Simulation summary

1. Ga4In6P6SbAs3 (Pm): PBE ΔE_mix vs. Cm In3Ga2P3As2 and Cm In3Ga2P3Sb2 -2.322 meV/atom